Simulation summary

Zr₂IrGe (P2₁/m) | r2SCAN | real part of the dielectric function at 633 nm 1.8 | imaginary part of the dielectric constant at a wavelength of 633 nm 19